Computed values

r2SCAN+rVV10 gives monoclinic PtS4Sn (space group P2/m) a mean electron effective mass of 0.48 m_e.
GGA-PBEsol gives a hcp cadmium(0001) slab (film thickness 15.9 Å) a surface energy of 0.35 J/m2. In the lab, Cd (phase not stated) shows a mean surface energy of 0.67 J/m² (573 K).
r²SCAN predicts that neutral Sb_Ga (site 4 of 4) in rhombohedral Al3Ga4Sb7 (space group R3m) (42-atom supercell) (remark: doubtful) has a net spin moment of the cell of 0.222 μB and a largest spin moment on one atom of 0.023 μB.
PBE+D3(BJ) predicts that monoclinic S10Sn3Ti2 (space group C2/m) has a mean electron effective mass of 0.91 m_e.
r²SCAN gives the (10-10) surface of Ag3In (space group P-3m1) (5.2 Å film) (remark: doubtful) a work function of 4.34 eV.
GGA-PBE gives trigonal CGeSi4 (space group P3m1) an elastic constant C33 of 237.8 GPa, an elastic constant C44 of 63.28 GPa, a Poisson's ratio (Hill average) of 0.216, a Vickers hardness (empirical estimate) of 10.29 GPa, a longitudinal speed of sound in a polycrystal of 7.811 km/s and a transverse speed of sound in a polycrystal of 4.702 km/s.
r²SCAN predicts that a neutral Cu vacancy (next to 8 Al and 6 Cu) in IrCu5Al6 (space group Pmmm) (24-atom cell) has a mean outward shift of the defect site's first shell of neighbours of -0.035 Å and a largest shift of a host atom of 0.126 Å.
GGA-PBE predicts that Mo3WSe2Te6 (space group Pmm2) has a mean electron effective mass of 0.66 m_e.
PET-MAD-S 1.6 (machine-learned potential) gives monoclinic Ge2Si2TiZr (space group C2) a formation energy of -0.45 eV/atom.
SCAN gives Bi_Nb in trigonal HfN2Nb (space group P-3m1) (1 of 8 replaced) (remark: doubtful: it includes the strain energy of another functional's geometry) a substitution energy of 6.36 eV.
GGA-PBE gives the (110) surface of Li2PtGa (space group F-43m) (4.2 Å film) a work function of 3.45 eV.
r²SCAN gives a neutral Sn-on-Ir antisite (site 2 of 2) in Ir3SnO8 (space group P2/m) (24-atom cell) a density of states within about 0.4 eV of the Fermi level of 0.426 states/eV per atom.